Simulation summary

Calculations on MgHgSeTe(112̄0) [R3m, no. 160] (slab thickness = 11.1 Å) with DFT (PBE) yield an electron affinity (EA) of 4.09 eV. With MACE-MPA-0 (machine-learned potential), we obtain for neutral W_Te (site 1 of 4) in W₃MoSe₄Te₄ [P3m1, no. 156] (pure-element reservoirs, 36-atom supercell) (remark: doubtful: it includes the strain energy of another functional's geometry) an E_f of 3.47 eV. With PET-OMAD-S+D3(BJ) (machine-learned potential), we obtain for InSbSeTe₂ [R3m, no. 160] an average volume per atom of 27.2 A^3/atom. With DFT (PBE), we obtain for Si substituting for Ge in ilmenite-type ZnGeO3 [R-3] (1 in 8) a calculated widest gap in the density of states around EF of 2.271 eV and a calculated energy of the lowest unoccupied state relative to the highest occupied state of 2.271 eV.